Simulation summary

BaCaHf2O6 (I-42m), lattice fixed to that of SrCaHf2O6 / r2SCAN+rVV10 (remark: doubtful) / directionally averaged hole effective mass (harmonic mean): 1.280 m_0
CaLa2HfO6 (P21/c) / GGA-PBEsol / density ρ: 6.938 g/cm³ / average nearest-neighbor distance: 2.152 Å / unit cell dimension a: 5.742 Å / b-axis lattice constant: 5.963 Å / unit cell dimension c: 10.06 Å / lattice angle β of the conventional cell: 124.6 deg
BaV2Sb2O7 (R32) / PBE+U / cell volume per atom: 19.7 Å3/atom
YScInN3 (C2/m), ordered C2/m structure with 71% unlike-atom pairs / GGA-PBEsol / cell volume per atom: 12.7 Å3/atom